Calculated properties

With transition-state theory on r²SCAN+rVV10, we obtain for the reaction O-H* + AlMe3 → O-AlMe2* + CH4 (first ligand exchange) on Ge(100) (2×1) dimer surface, one OH and one H per dimer, OH on the same-side atom of successive dimers (surface cell area 1.28 nm²) (remark: this method missed its lab check on barriers) a log10 of the rate constant of crossing the barrier in s⁻¹ (from the adsorbed state, 100 °C) of 3.1, a log10 of the rate constant of crossing the barrier in s⁻¹ (from the adsorbed state, 200 °C) of 5.2, a log10 of the rate constant of crossing the barrier in s⁻¹ (from the adsorbed state, 300 °C) of 6.6 and a log10 of the rate constant of crossing the barrier in s⁻¹ (from the adsorbed state, 400 °C) of 7.5.
With transition-state theory on HSE06-D3(BJ)//r²SCAN+rVV10 with a ωB97M-V cluster correction, we obtain for the etch step (*Si)2(*SiBr)SiBr + H2O(g) → (*Si)2SiBr(OH) + *SiHBr (H2O breaking the Si-Si dimer bond) on silicon (100) surface in the 2×1 reconstruction with one bromine atom at each end of every dimer (1.18 nm² supercell) (remark: r2SCAN+rVV10 missed its lab check on barriers) a log10 of the rate constant of crossing the barrier in s⁻¹ (from the adsorbed state, 25 °C) of -18.6 and a log10 of the rate constant of crossing the barrier in s⁻¹ (from the adsorbed state, 250 °C) of -5.7.
With transition-state theory on HSE06-D3(BJ)//r²SCAN+rVV10, we obtain for the reaction Mg-O-H* + TiCl4 → Mg-O-TiCl3* + HCl (next cycle's ligand exchange; following O-H* + MgCp2 → O-Mg(C5H5)* + CpH and then O-Mg(C5H5)* + H2O → O-Mg(OH)* + CpH; the grafted Mg is bonded to two O and one OH of the surface) on α-cristobalite SiO2(101) with 4.9 single silanols per nm² (1.63 nm² cell) (remark: r2SCAN+rVV10 missed its lab check on barriers; other bonds change too; the products lie above the transition state; the reference surface relaxed to a lower form; the starting fragment isn't quite the equation's) a log10 of the rate constant of crossing the barrier in s⁻¹ (from the adsorbed state, 100 °C) of 3.3, a log10 of the rate constant of crossing the barrier in s⁻¹ (from the adsorbed state, 200 °C) of 5.3, a log10 of the rate constant of crossing the barrier in s⁻¹ (from the adsorbed state, 300 °C) of 6.6 and a log10 of the rate constant of crossing the barrier in s⁻¹ (from the adsorbed state, 400 °C) of 7.5.
Calculations on the reaction N-Zr(C5H5)(NMe2)2* + N2H4 → N-Zr(C5H5)(NMe2)(NHNH2)* + HNMe2 (co-reactant's ligand exchange; following N-H* + ZrCp(NMe2)3 → N-Zr(C5H5)(NMe2)2* + HNMe2; the grafted Zr is bonded to one NH of the surface) on β-Si<sub>3</sub>N<sub>4</sub>(0001) with NH<sub>2</sub> at 6.0 × 10¹⁴ cm⁻² and NH at 6.0 × 10¹⁴ cm⁻² (1.50 nm² surface cell) with transition-state theory on rev-vdW-DF2//r²SCAN+rVV10 (remark: r2SCAN+rVV10 missed its lab check on barriers) yield a log10 of the rate constant of crossing the barrier in s⁻¹ (from the adsorbed state, 300 °C) of 5.7 and a log10 of the rate constant of crossing the barrier in s⁻¹ (from the adsorbed state, 400 °C) of 6.6.
With transition-state theory on rev-vdW-DF2//r²SCAN+rVV10, we obtain for the reaction O-H* + (O)2BCl* → (O)3B* + HCl (later ligand exchange; following O-H* + BCl3 → O-BCl2* + HCl and then O-H* + O-BCl2* → (O)2BCl* + HCl; the grafted B is bonded to two O and one OH of the surface) on hydroxylated α-Al<sub>2</sub>O<sub>3</sub>(0001) with 15.3 bridging OH/nm² (surface cell area 1.37 nm²) (remark: r2SCAN+rVV10 missed its lab check on barriers; the products lie above the transition state) a log10 of the rate constant of crossing the barrier in s⁻¹ (100 °C) of 10.8, a log10 of the rate constant of crossing the barrier in s⁻¹ (200 °C) of 11.2, a log10 of the rate constant of crossing the barrier in s⁻¹ (300 °C) of 11.5 and a log10 of the rate constant of crossing the barrier in s⁻¹ (400 °C) of 11.7.
With transition-state theory on r²SCAN+rVV10, we obtain for the reaction H* + H* → H2(g) (recombinative desorption) at neighbouring atoms of two dimers in one row (Si-H and Si-H) on H-covered, Si-terminated Ge(001)-2×1 surface (surface cell area 2.56 nm²) (remark: this method missed its lab check on barriers) a log10 of the rate constant of crossing the barrier in s⁻¹ (300 °C) of -6.3, a log10 of the rate constant of crossing the barrier in s⁻¹ (400 °C) of -3.3 and a log10 of the rate constant of crossing the barrier in s⁻¹ (500 °C) of -1.0.
With transition-state theory on RPBE//r²SCAN+rVV10, we obtain for the reaction H2O → OH* + H* (dissociative adsorption) on bare Nb(110) facet (surface cell area 1.23 nm²) (remark: r2SCAN+rVV10 missed its lab check on barriers) a log10 of the rate constant of crossing the barrier in s⁻¹ (from the adsorbed state, 100 °C) of 10.9 and a log10 of the rate constant of crossing the barrier in s⁻¹ (from the adsorbed state, 200 °C) of 11.3.
With transition-state theory on RPBE//r²SCAN+rVV10, we obtain for the reaction OH* → O* + H* (decomposition of an adsorbed fragment; the group's H moves to a surface N atom that is three or more bonds from its site, and its O atom bonds to a surface Al atom that is two bonds from its site) at two bonded surface atoms (Al-OH and N-H) on (10-10)-oriented AlN surface, otherwise free of adsorbates (1.23 nm² surface cell) (remark: r2SCAN+rVV10 missed its lab check on barriers) a log10 of the rate constant of crossing the barrier in s⁻¹ (1100 °C) of 7.9, a log10 of the rate constant of crossing the barrier in s⁻¹ (1350 °C) of 8.6 and a log10 of the rate constant of crossing the barrier in s⁻¹ (1600 °C) of 9.1.
With transition-state theory on RPBE//r²SCAN+rVV10, we obtain for the reaction InMe2* → InMe* + Me* (further dissociation; following InMe3 → InMe2* + Me*; the grafted In is bonded to two O of the surface) on clean w-ZnO(10-10) (surface cell area 1.34 nm²) (remark: not checked against measurements) a log10 of the rate constant of crossing the barrier in s⁻¹ (100 °C) of 8.7, a log10 of the rate constant of crossing the barrier in s⁻¹ (200 °C) of 9.8, a log10 of the rate constant of crossing the barrier in s⁻¹ (300 °C) of 10.5 and a log10 of the rate constant of crossing the barrier in s⁻¹ (400 °C) of 10.9.
With transition-state theory on rev-vdW-DF2//r²SCAN+rVV10, we obtain for the reaction O-Hf(C5H5)(NMe2)2* + H2O → O-Hf(C5H5)(NMe2)(OH)* + HNMe2 (co-reactant's ligand exchange; following O-H* + HfCp(NMe2)3 → O-Hf(C5H5)(NMe2)2* + HNMe2; the grafted Hf is bonded to one O and one OH of the surface) on amorphous HfO<sub>2</sub> surface bearing 6.7 OH groups per nm² (surface cell area 1.19 nm²) (remark: r2SCAN+rVV10 missed its lab check on barriers; a higher saddle may lie on the way; one patch of a glass that a learned potential made; the barrier may be largely the molecule's release from another site) a log10 of the rate constant of crossing the barrier in s⁻¹ (from the adsorbed state, 300 °C) of 6.9 and a log10 of the rate constant of crossing the barrier in s⁻¹ (from the adsorbed state, 400 °C) of 7.7.